First-principles data

compound; space group; theory; remark; enthalpy of mixing ΔH_mix from the P-3m1 end members Sn2Te3 and Sn2S3 [meV per atom]
Sn4TeS5; Cm; r2SCAN+rVV10; doubtful: the cell and its end members may not have kept one structure; 13.37
Sn4Te5S; C2/m; r2SCAN+rVV10; doubtful: the cell and its end members may not have kept one structure; 24.83
Sn2TeS2; C2/m; DFT (LDA); doubtful: the cell and its end members may not have kept one structure; 5.020